Computed values

r2SCAN+rVV10 run on isolated Ca atom on free-standing monolayer 1H-MoS2 with one ring bounded by three vacant S columns, adatom at its adsorption site, supercell with 75 sheet atoms finished: HOMO energy relative to the vacuum level on the atom's side = -4.97 eV, energy of the lowest unoccupied state referenced to the atom-side vacuum level = -4.30 eV
HSE06+rVV10 on r2SCAN+rVV10 geometries run on one Hf atom on a free-standing octahedral (1T) HfS2 monolayer missing one S atom from the upper face and a nearest S atom from the lower face, adatom at its adsorption site, supercell with 46 sheet atoms finished: HOMO energy relative to the vacuum level on the atom's side = -4.71 eV, energy of the lowest unoccupied state referenced to the atom-side vacuum level = -4.11 eV
r2SCAN+rVV10 run on one Zr atom on free-standing monolayer 1T-ZrS2 with one S vacancy in the upper face, where it lands from above, in a periodic sheet of 47 atoms finished: HOMO energy relative to the vacuum level on the atom's side = -4.97 eV, energy of the lowest unoccupied state referenced to the atom-side vacuum level = -4.61 eV
HSE06+rVV10 on r2SCAN+rVV10 geometries run on one Nb atom on free-standing monolayer 1H-WSe2 with two neighbouring Se vacancies in the upper face, where it lands from above, in a periodic sheet of 79 atoms finished: HOMO energy relative to the vacuum level on the atom's side = -4.76 eV, energy of the lowest unoccupied state referenced to the atom-side vacuum level = -3.96 eV